Computed values

Q: What does PBE give for a neutral Pt vacancy in Mo6PtAl (Pm-3) (32-atom cell, from the pure elements) (remark: doubtful: it includes the strain energy of another functional's geometry)?
A: The defect formation energy is 3.96 eV.

Q: What does PBEsol give for the neutral Va_V defect in rutile VO2 (24-atom supercell, O-rich conditions) (remark: doubtful: it includes the strain energy of another functional's geometry)?
A: The defect formation energy is -3.22 eV.

Q: What does PBE give for the neutral H_i defect in CaS (I4/mmm, No. 139) (in-plane strain: -1.5% biaxial, plane: (001), cell size: 32 atoms, μ_Ca at the Ca-rich limit)?
A: The defect formation energy is 2.08 eV.

Q: What does PET-MAD-S 1.6 (machine-learned potential) give for the neutral Va_La defect in LaRuSi (P4/nmm, No. 129) (24-atom supercell, referenced to the pure elements)?
A: The defect formation energy is 2.76 eV.